Computed values

product complex of the gas-phase ligand exchange Ti(N(CH3)2)4 + AlH(CH3)2 → TiH(N(CH3)2)3 + Al(N(CH3)2)(CH3)2, singlet / PBE0-D3(BJ)//ωB97X-D3(BJ) (remark: not checked against measurements) / enthalpy relative to the separated reactants at 298 K: -140.4 kJ mol⁻¹
MoCl₅·CH₃CH(CH₃)OH adduct preceding gas-phase protolysis to Mo(CH₃CH(CH₃)O)Cl₄ and HCl, doublet / PBE0-D3(BJ)//ωB97X-D3(BJ) (remark: not checked against measurements) / enthalpy relative to the separated reactants at 298 K: -72.1 kJ mol⁻¹
complex of Ta(CH₃)₄Cl with Al(CH₃)₂Cl formed when Ta(CH₃)₃Cl₂ and Al(CH₃)₃ exchange ligands in the gas phase, singlet / PW6B95-D3(BJ)//ωB97X-D3(BJ) (remark: not checked against measurements) / enthalpy relative to the separated reactants at 298 K: -65.7 kJ mol⁻¹
complex formed between MoCl₅ and Si(CH₃)(OSiH₃)₃ in the gas phase before they react to yield Mo(CH₃)Cl₄ and SiCl(OSiH₃)₃, doublet; second reactant: a molecular model of a methyl; surface modeled: a low-k organosilicate / PW6B95-D3(BJ)//ωB97X-D3(BJ) (remark: not checked against measurements) / enthalpy relative to the separated reactants at 298 K: -46.0 kJ mol⁻¹